Formula, Symmetry, Case, Method, "Shortest I–Al separation, defect charge +1 [angstrom]", "off-center distance of the I dopant, charge state +1 [angstrom]", "Shortest I–Al separation, defect charge 0 [angstrom]", "off-center distance of the I dopant, charge state 0 [angstrom]"
zinc-blende aluminum phosphide, "F-43m, no. 216", I_P defect, DFT-HSE06, 2.75, 0.14, 2.74, 0.15